formula	space group	functional	calculated band gap [eV]
GeAlSbSe	P3m1, #156	r²SCAN+rVV10	1.0